First-principles data

| Crystal | System | Functional | Remark | Nuclear quadrupole coupling constant C_Q of ¹⁷O [MHz] |
|---|---|---|---|---|
| amorphous InGaZnO$_4$ generated with a cooling rate of 270 K/ps | O atom (bonded to 1 In and 2 Zn at 1.87 to 2.03 Å), defect-free, melt-quenched sample 3 | r²SCAN with semicore states | such values missed their lab check; a learned potential made the glass; the sign means little, as η is near 1 | 4.22 |